With r2SCAN, we obtain for an O atom (bonded to 3 Ga; 3.40 Å from the defect) at an O vacancy (charge 0; the missing O was bonded to 2 Ga and 1 Zn; nearest metals Ga at 1.6 Å, Ga at 1.8 Å, Zn at 2.5 Å, Ga at 3.0 Å and Ga at 3.3 Å) in amorphous Ga-Zn oxide (Ga:Zn = 5:1) (remark: such values missed their lab check; a learned potential made the glass) a quadrupole coupling C_Q of ¹⁷O of 5.53 MHz and a field-gradient asymmetry η of 0.06.
With r2SCAN, we obtain for an O atom (bonded to 2 In and 1 Zn; 4.00 Å from the defect) at an O vacancy holding two H (charge +2; as one H on metal and a hydroxyl; the missing O was bonded to 4 In; nearest metals In at 2.3 Å, In at 2.3 Å, In at 2.3 Å, In at 2.6 Å and Ga at 3.6 Å) in low-density amorphous InGaZnO4 (5.53 g/cm³) (remark: such values missed their lab check; a learned potential made the glass) a quadrupole coupling C_Q of ¹⁷O of 5.25 MHz and a field-gradient asymmetry η of 0.50.
With HSE06 on r2SCAN geometries, we obtain for an O atom (bonded to 3 Ga; 3.90 Å from the defect) at interstitial H (charge -1; as a hydroxyl; nearest metals Ga at 2.4 Å, Ga at 2.6 Å, Ga at 2.7 Å, Ga at 2.8 Å and Ga at 2.9 Å) in glassy Ga2O3 (remark: such values missed their lab check; a learned potential made the glass; metals trap two of the electrons, and in HSE06 such forms are almost never as stable as charge +1; includes a lasting rearrangement of the glass) a quadrupole coupling C_Q of ¹⁷O of 5.24 MHz.
Calculations on an O atom (neighbours Ga at 1.86 Å (which has 4 O), Ga at 1.92 Å (4 O), In at 2.12 Å (6 O), In at 2.62 Å (6 O); 2.42 Å from the defect) at interstitial H (charge -1; as H on metal; nearest metals Ga at 1.9 Å, In at 2.0 Å, Zn at 2.5 Å, In at 3.0 Å and In at 3.1 Å) in amorphous phase of In-Ga-Zn-O with 2:1:1 cation stoichiometry with LAK on r2SCAN geometries (remark: such values missed their lab check; a learned potential made the glass; usually not the lowest form at this charge; the sign means little, as η is near 1) yield a quadrupole coupling C_Q of ¹⁷O of -2.25 MHz and a field-gradient asymmetry η of 0.79.
With r2SCAN, we obtain for an O atom (bonded to 2 Ga and 1 Zn; 2.84 Å from the defect) at an O vacancy holding one H (charge -1; as H on metal; the missing O was bonded to 3 Ga; nearest metals Ga at 1.8 Å, Ga at 1.9 Å, Ga at 2.3 Å, Zn at 3.1 Å and Zn at 3.2 Å) in gallium zinc oxide (amorphous, 1 Ga per 1 Zn) (remark: such values missed their lab check; a learned potential made the glass; metals trap two of the electrons, and in HSE06 such forms are almost never as stable as charge +1) a quadrupole coupling C_Q of ¹⁷O of 5.79 MHz and a field-gradient asymmetry η of 0.05.
With r2SCAN, we obtain for an O atom (bonded to 1 In and 3 Zn at 1.90 to 2.18 Å) in amorphous phase of In-Ga-Zn-O with 1:3:6 cation stoichiometry (quenched structure 3, no defects) (remark: such values missed their lab check; a learned potential made the glass) a quadrupole coupling C_Q of ¹⁷O of 3.05 MHz and a field-gradient asymmetry η of 0.21.
With HSE06 on r2SCAN geometries, we obtain for an O atom (bonded to 1 In and 3 Zn; 3.29 Å from the defect) at interstitial H (charge -1; as H on metal; nearest metals Ga at 1.6 Å, Zn at 2.1 Å, In at 3.1 Å, Zn at 3.2 Å and In at 3.3 Å) in amorphous phase of In-Ga-Zn-O with 3:1:2 cation stoichiometry (remark: such values missed their lab check; a learned potential made the glass; usually not the lowest form at this charge; includes a lasting rearrangement of the glass) a quadrupole coupling C_Q of ¹⁷O of -1.56 MHz.
With r2SCAN, we obtain for an O atom (bonded to 3 In and 1 Zn at 1.92 to 2.23 Å) in amorphous In-Ga-Zn oxide (In:Ga:Zn = 5:1:3) (defect-free, quenched sample 2) (remark: such values missed their lab check; a learned potential made the glass) a quadrupole coupling C_Q of ¹⁷O of 0.78 MHz and a field-gradient asymmetry η of 0.84.